First-principles data

α-cristobalite SiO2(101) with 4.9 single silanols per nm², band of the O-H stretch of hydrogen-bonded OH bonded to Si (one mode per cell) at the reacting site after the step O-H* + MoOCl4 → O-MoOCl3* + HCl, 1.6 nm² cell | rev-vdW-DF2 (remark: such values missed their lab check in r2SCAN+rVV10; the product may have lower forms) | harmonic frequency: 3521 1/cm